Calculated properties

Crystal & Symmetry & System & Method & Remark & Result \\
\hline
2H-aluminium nitride & - & B–O complex (B$_{Al}$–O$_{N}$), charge +1, Cs symmetry, local vibrational mode: the 2nd highest of 2 & r²SCAN & may lie within the host's longitudinal optical band & isotopic shift Δν in the harmonic approximation (¹⁰B relative to ¹¹B at the B atom of the defect) 27.5 1/cm \\
one H sitting in an O vacancy of amorphous In-Zn oxide having In:Zn = 1:3 & - & 4-site average, 2 In + 2 Zn coordination, E$_F$ = E$_C$, ½O$_2$ and ½H$_2$ references & HSE06 & a learned potential made the glass; not checked against measurements & defect formation energy, q = +1 2.92 eV \\
polar orthorhombic (Pca21) Hf0.5Zr0.5O2 with Ca on 3.12% of the cation sites and compensating vacancies on 1.56% of the O sites & - & clamped to the polar phase's (111) plane at -1% biaxial strain, in its own lowest orientation, one quasi-random Zr16Hf15CaO63 cell & PBEsol & not checked against measurements & shortest lattice parameter of the pseudocubic cell 5.026 angstrom; intermediate pseudocubic lattice constant 5.061 angstrom; largest pseudocubic lattice parameter 5.221 angstrom \\
As2Se3 & C2/m & interstitial Cr & r2SCAN+rVV10 with HSE06 band edges & a lower state may be missing; this method missed its lab check on levels & ZPL of the conduction-band-to-defect transition (initial charge state +3) 0.69 eV; reorganization energy for electron capture by the q = +3 defect 0.13 eV; mean phonon energy E$_{ph}$ for capture of an electron by the +3 charge state 18 meV; lower bound on the Huang–Rhys factor S for electron capture in charge state +3 7.2; configuration-coordinate crossing-point barrier for electron capture by the +3 charge state 0.60 eV; luminescence band width at room temperature for capture of an electron by the defect with charge +3 0.20 eV \\
Si at the Σ11 (113)[1-10] symmetric tilt grain boundary in fcc Rh & - & most stable interstitial site, one solute atom per 0.84 nm² & r²SCAN & this method missed its lab check & E$_{seg}$ relative to a substitutional site in bulk Rh (negative if bound) 0.69 eV \\
ScAl & Pm-3m & interstitial O, most stable site, O next to 2 Al and 4 Sc & r²SCAN & - & partial charge on oxygen from Bader analysis -1.77 e; oxygen atomic volume V from Bader partitioning 12.4 Å^3 \\
cubic Laves phase Cr$_2$Ti & - & structure optimized with r2SCAN & PBEsol + Boltzmann transport with a constant mean free path & not checked against measurements & three-axis-averaged transverse orbital Δρ/ρ(0) at Bℓ = 100 T nm (ℓ the mean free path) 0.62 %; three-axis-averaged transverse orbital Δρ/ρ(0) at Bℓ = 1000 T nm (ℓ the mean free path) 24 %; orbital Δρ$_∥$/ρ$_0$ averaged over three axes at Bℓ = 100 T·nm 0.097 %; orbital Δρ$_∥$/ρ$_0$ averaged over three axes at Bℓ = 1000 T·nm 3.9 % \\
Er-doped layered hexagonal GaN (33.3% of cation sites, layers held flat) & - & unstressed, disorder represented by a single Ga$_{32}$Er$_{16}$N$_{48}$ quasirandom cell & HSE06 on r2SCAN+rVV10 geometries & not checked against measurements; 4f levels left out & VBO vs. wurtzite phase, anion-site alignment 0.80 eV; conduction band minimum relative to that of the wurtzite phase, anion-aligned -0.09 eV \\
hydroxylated rutile SnO2(110), with 4.7 terminal OH and 4.7 bridging OH per nm² & - & surface Sn atom (bonded to 6 O; 2.0 Å below the surface's top heavy atom; one of 12 alike) & r2SCAN on r2SCAN+rVV10 geometries & - & Bader effective charge of tin in the ground state 2.56 e; QTAIM charge of Sn in the presence of the core hole, including the hole's charge 2.88 e; initial-state ΔBE(Sn 3d5/2) range across like atoms (max − min) 0.28 eV \\
neutral Ga atom interacting with a neutral Rh atom in vacuum & - & lowest electronic state found, unrestricted calculation & scalar-relativistic r2SCAN & - & ⟨S**2⟩ at r = 0.3 Å 1.00; ⟨S**2⟩ at r = 0.35 Å 2.01; ⟨S**2⟩ at r = 0.4 Å 2.01; ⟨S**2⟩ at r = 0.45 Å 2.05; ⟨S**2⟩ at r = 0.5 Å 0.00; ⟨S**2⟩ at r = 0.6 Å 0.00 \\
non-crystalline In–Ga–Zn oxide with [In]:[Ga]:[Zn] = 1:2:1 & - & O atom (neighbours Ga at 1.87 Å (which has 4 O), Ga at 1.93 Å (3 O), Zn at 1.96 Å (4 O), In at 2.64 Å (5 O); 2.91 Å from the defect) at an O vacancy (charge +1; the missing O was bonded to 1 In and 2 Ga; nearest metals Ga at 1.8 Å, Ga at 2.3 Å, In at 3.3 Å, In at 3.3 Å and Ga at 3.5 Å) & LAK on r2SCAN geometries & not checked against measurements; a learned potential made the glass; this form is never the stable one in HSE06 & isotropic component of the ¹⁷O hyperfine tensor -78.0 MHz; principal ¹⁷O hyperfine coupling constant of smallest magnitude -68.0 MHz; intermediate-magnitude principal component of the oxygen-17 hyperfine interaction -68.0 MHz; largest-magnitude ¹⁷O A-tensor principal component -98.0 MHz \\
Al on Nb(110) in pseudomorphic registry & - & - & PBEsol & the same calculation in r2SCAN+rVV10 missed its lab check on wetting & energy change per atom on transferring metal from its unstrained bulk to monolayer 1 (negative when it wets) -0.71 eV; incremental formation energy per atom of layer 2 vs. unstrained bulk metal -0.05 eV; incremental formation energy per atom of layer 3 vs. unstrained bulk metal 0.04 eV; energy per unit area to cover the bare substrate with one monolayer taken from the bulk metal -1.51 J/m2; energy released per atom on forming the first monolayer from free gas-phase atoms (positive if exothermic) 4.52 eV; burial energy per atom of the first monolayer, below the substrate's top layer 0.55 eV \\
non-crystalline In–Ga–Zn oxide with [In]:[Ga]:[Zn] = 4:1:1 & - & O atom (neighbours Zn at 2.08 Å (which has 4 O), In at 2.09 Å (6 O), In at 2.11 Å (5 O), In at 2.21 Å (6 O)), quenched sample no. 3, free of defects & HSE06 ΔSCF on r2SCAN geometries & not checked against measurements; a learned potential made the glass & oxygen 1s core-level binding energy minus its mean value in the film without defects 0.15 eV \\
CoCl$_2$(10$\bar{1}$4) slab & - & reaction Co(C2H5)2* → Co vacancy + Co(C2H5)2(g) at a top Co atom (originally bonded to 5 Cl), 1.49 nm^2 surface supercell & r2SCAN+rVV10 & not checked against measurements; another spin state is close in energy; its electronic state is in doubt & E$_{des}$(etch product) 2.41 eV \\
Ba-alloyed SrTiO$_3$ perovskite with 1 Ba on the Sr sublattice per 4 formula units & - & (110) film clamped to the lattice of SrRuO3, space group Pm, pseudocubic axes a ≤ b & PBEsol & not checked against measurements; functionals give different space groups; for one orientation of the dopants; omits the quantum motion that keeps real SrTiO3 non-polar; includes local shifts around the defects & average a-axis polar displacement of titanium atoms 0.071 angstrom; avg. Ti polar shift ∥ b 0.071 angstrom; site-averaged Ti polar displacement δ$_c$ 0.029 angstrom \\
clean (110) facet of Mo & - & reaction C4H9S* + H2O → BuSH + OH* at a full inhibitor layer of butanethiol (bound by BuSH → C4H9S* + ½ H2; 5.9 per nm²), at a gas pressure of 10 Pa, in a 1.54 nm² simulation cell & transition-state theory on optB88-vdW//r2SCAN+rVV10 & r2SCAN+rVV10 missed its lab check on layers' densities and losses; a higher saddle may lie on the way; the loss may only thin the layer & log10 of the site-normalised net rate (s⁻¹) at 150 °C, parallel reactions not considered -11.8; log10 of the site-normalised net rate (s⁻¹) at 250 °C, parallel reactions not considered -8.2; log10 of the site-normalised net rate (s⁻¹) at 350 °C, parallel reactions not considered -5.8; log10 of the site-normalised net rate (s⁻¹) at 450 °C, parallel reactions not considered -4.1 \\